HSE run on Sn8C4AsPSe2 in Imm2, #44 finished: density of states within about 0.4 eV of the Fermi level = 0.191 states/eV per atom
GGA-PBEsol run on Ni5Ir in Amm2, #38 finished: net magnetic moment = 0.59 μB/atom
DFT-LDA run on RhLaBa2 in P4/nmm, #129 finished: theoretical band gap = 0.00 eV
HSEsol run on Ru2Pt3 in R-3m, (10-11) surface, 9.4 Å film finished: density of states within about 0.2 eV of the Fermi level = 0.967 states/eV per atom